Computed values

Crystal  Space group  System  Theory  Theoretical direct gap E_g,dir [eV]
RbAgC2  P4/mmm, No. 123  -  HSE06  3.850
Hf3Zr2S5Se5  Cm  sheet, 1 layer  sX-LDA  1.129
ScTlGeCl6  -  slab model of the (11-20) surface, about 10 Å thick (on the ordered crystal's own axes), with I for the outermost Cl  HSE06  4.053
SnHg3Se4  I-42m, No. 121  -  r2SCAN+D3(BJ)-ATM+SOC  1.157
Na3Ca2TaO6  Fddd, No. 70  (001)-oriented surface, 9.8 Å film  HSEsol  3.914
CaZnAs  C2/m, No. 12  (010)-oriented surface, 12.6 Å film  SG4  0.726
Mg2BN2Br  C2/c  (010) surface, 9.9 Å film  LDA  2.345
Tl5Br4I  C2/m, No. 12  (100)-oriented surface, 6.8 Å film  AM05  2.335